{"formula": "cubic O1 Sc3 Zr1", "sg": "Pm3̄m", "xc": "WC", "density of states within about 0.4 eV of the Fermi energy [states/eV per atom]": 1.267}
{"formula": "orthorhombic Co3 Cr2 Ni3", "sg": "Fmmm", "xc": "PET-OMat-S (machine-learned potential)", "formation energy [eV atom⁻¹]": 0.04}
{"formula": "monoclinic Cr1 Ge2 Li1 O6(001) surface", "sg": "C2/c", "case": "d_slab = 10.2 Å", "xc": "LDA+U", "total magnetic moment per atom [μB per atom]": 0.30}
{"formula": "cubic Co2 Mg1 Nb1(110) surface", "sg": "Fm3̄m", "case": "d_slab = 4.2 Å", "xc": "PBEsol+DMFT", "computed band gap Eg [eV]": 0.00}
{"formula": "tetragonal Ag10 As1 P1 Zn2", "sg": "I4/mmm", "xc": "r2SCAN meta-GGA", "computed band gap Eg [eV]": 0.00}
{"formula": "trigonal Ga1 In7 S4 Se4", "sg": "P3m1", "case": "Sb_S (site 2 of 4), substitution level 1/12", "xc": "r2SCAN+D3(BJ)", "substitution energy [eV]": 2.51}
{"formula": "SrH2PbO2Br2", "sg": "Cm", "case": "(010) surface, 10.1 Å film", "xc": "sX-LDA", "computed minimum vertical band gap [eV]": 3.868}
{"formula": "ZrTa3W8", "sg": "P3m1", "xc": "HSE06 hybrid DFT", "V/N [Å³ per atom]": 17.6}
{"formula": "trigonal Ag3 Fr1 S2", "sg": "P3̄m1", "xc": "r2SCAN meta-GGA", "unit-cell parameter a [angstrom]": 5.929, "length of lattice vector c [angstrom]": 6.399}
{"formula": "hexagonal Mo3 Nb1 Se8", "sg": "P6̄m2", "case": "neutral Va_Mo (site 1 of 2), supercell size: 36 atoms", "xc": "DFT-LDA", "density of states within about 0.4 eV of the Fermi energy [states/eV per atom]": 0.469}
{"formula": "orthorhombic Se1 Te1 W1", "sg": "Pmmn", "case": "Bi_Se, substitution level 1/8", "xc": "rVV10", "substitution energy [eV]": 2.11}
{"formula": "Ga3Al4PAs6", "sg": "Cm", "case": "Cd substituting for Ga (next to 2 As and 2 P), 1 in 6", "xc": "r2SCAN+D3(BJ)", "remark": "doubtful: it includes the strain energy of another functional's geometry", "substitution energy [eV]": 1.41}
{"formula": "monoclinic Al10 Co4 Ta1 Ti1", "sg": "C2/m", "xc": "SevenNet-0 (machine-learned potential)", "isotropic shear modulus μ (Hill approximation) [GPa]": 46.33, "Hill-averaged Young's modulus [GPa]": 126.9, "highest phonon frequency at q = 0 for the cell used in the calculation [cm-1]": 409.1, "Poisson's ratio (Voigt–Reuss–Hill average)": 0.369, "vL (polycrystal) [km s⁻¹]": 6.404, "aggregate shear-wave velocity VS [km s⁻¹]": 2.916}
{"formula": "Na4CdAs2", "sg": "R-3m", "case": "neutral Na vacancy (9-fold site), 28-atom cell, from the pure elements", "xc": "r2SCAN+rVV10", "remark": "doubtful: it includes the strain energy of another functional's geometry", "formation enthalpy [eV]": 1.93}
{"formula": "NbPt6Ni2", "sg": "C2/m", "case": "(100) surface, 16.5 Å film", "xc": "DFT (PBEsol)", "γ_surf [J/m²]": 2.14}
{"formula": "TiNb3C2N2", "sg": "R3m", "case": "neutral H interstitial, 32-atom cell, from the pure elements", "xc": "DFT (PBEsol)", "formation enthalpy [eV]": 1.50}